DFT results

formula	case	theory	remark	ionisation potential from the bulk valence band maximum averaged over the two faces [eV]
antipolar Pbca HfO2 (100) slab in vacuum (6 cation layers)	indexed on a 10.0 × 5.2 × 5.0 Å cell, with 2 H2O taken up on each face per 26 Å² cell	r2SCAN+rVV10	the same calculation in HSE06 missed its lab check; sensitive to the arrangement of H; the k-mesh can miss a band edge	7.38